Calculated properties

Task: estimate the r2SCAN on HSE06 geometries result for Ca on Al's site next to Ge on Al's site in wurtzite AlN (space group P63mc) (charge +1, spin 1/2, about C1 symmetry, nucleus: Al with 4 N at 1.86 to 1.90 Å, 1.9 Å from the atom with the most spin, the lower in isotropic coupling's size of 2 such) (remark: the isotropic part lacks core polarization).
Answer: ²⁷Al isotropic hyperfine coupling constant -26.3 MHz and b(²⁷Al) = (A$_{∥}$ − A$_{iso}$)/2 0.52 MHz